[DFT (r2SCAN)] rhombohedral ZnRh2Ba2 (#166): DOS within ~0.2 eV of EF = 0.679 states/eV per atom
[TASK] monoclinic Bi4Ca4O8I3Br (#8): calculated band gap Eg = 4.41 eV
[DFT (PBEsol)] (100) tetragonal AuNb2 surface (#129), 6.7 Å slab: DOS within ~0.2 eV of EF = 1.128 states/eV per atom
[HSE06+D3(BJ)] orthorhombic MoNbSe3Te (#31), 2D sheet, number of layers: 1 (remark: doubtful): vacuum work function = 5.65 eV
[DFT (PBEsol)] monoclinic Sn4SSe7 (#8), 2D sheet, number of layers: 1: reciprocal of the direction-averaged inverse hole effective mass = 0.342 m₀
[DFT (PBEsol)] (110) tetragonal Al2VTi surface (#123), 9.6 Å slab: surface energy = 1.90 J/m^2
[r²SCAN+D3(BJ)-ATM] (110) tetragonal CuPdHf4 surface (#123), 9.0 Å slab: calculated band gap Eg = 0.00 eV
[TASK] rhombohedral Y2Se3 (diyttrium triselenide) (#167), (0001) face, 9.6 Å slab: electron affinity χ = 3.88 eV